{"compound": "TiTa intermetallic", "space_group": "Pmmn", "system": "lattice parameters set to TiMo values", "method": "HISS+SOC", "calculated E_gap [eV]": 0.00}